AlTe₃ (space group Ibam), (1 0 0) surface / r²SCAN+D4 / surface formation energy 0.10 J m⁻²
Cu₄Li₃O₈ (space group P1̄), (2 0 1̄) surface / r²SCAN / surface formation energy 0.26 J m⁻²
Au₂CuZr₆ (space group Fmmm), (0 1 1) surface / PBEsol / surface formation energy 1.87 J m⁻²
TiSb₂ (space group Pnnm), (0 1 1) surface / r²SCAN+rVV10 / surface formation energy 0.98 J m⁻²
TiSc₂O₅ (space group Pnma), (1 0 0) surface / r²SCAN / surface formation energy 1.01 J m⁻²
IrPt₇O₁₅F (space group P3₁), (0001) surface / r²SCAN / surface formation energy 1.39 J m⁻²
Zn3Se2S (space group Cmc21), (100) surface / r²SCAN+rVV10 / surface formation energy 0.52 J m⁻²
Na3La8CuNb4O24 (space group P-1), (11-1) surface / r²SCAN / surface formation energy 0.92 J m⁻²
ZrZnAlGe (space group I-4m2), (110) surface / r²SCAN / surface formation energy 1.35 J m⁻²
Mo₃Ta₂Mg₂N₈ (space group Cmcm), (0 0 1) surface / r²SCAN / surface formation energy 2.57 J m⁻²
Hf2IrZn (space group Fm-3m), (110) surface / r²SCAN / surface formation energy 1.45 J m⁻²
Hf₂N₂Po (space group C2/c), (1 0 0) surface / r²SCAN (remark: may be polar) / surface formation energy 1.20 J m⁻²